DFT results

DFT-HSE06 run on 4H-silicon carbide (space group P6₃mc, #186), Pd atom occupying a Si lattice site, 4H polytype, charge 0, spin 1, on the hexagonal site of Si, about Cs symmetry, nucleus: Si with 4 C at 1.85 to 1.90 Å, 3.11 Å from the atom with the most spin, mean of 2 alike (remark: the ground state is unsure; the isotropic part lacks core polarization) finished: principal ²⁹Si hyperfine value (smallest in size) = 8.04 MHz, principal ²⁹Si hyperfine value (middle in size) = 8.41 MHz, principal ²⁹Si hyperfine value (largest in size) = 8.68 MHz
DFT-HSE06 run on ordered Hf₀.₅Zr₀.₅O₂ (space group Pc, #7), Si–W defect pair (Si_Hf–W_Hf), polar orthorhombic phase, Hf and Zr in alternate (001) planes, charge -1, spin 3/2, about C1 symmetry, nucleus: Si with 4 O at 1.65 to 1.68 Å, part of the defect, 3.91 Å from the atom with the most spin (remark: the isotropic part lacks core polarization) finished: principal ²⁹Si hyperfine value (smallest in size) = -0.11 MHz, principal ²⁹Si hyperfine value (middle in size) = -0.25 MHz, principal ²⁹Si hyperfine value (largest in size) = -0.88 MHz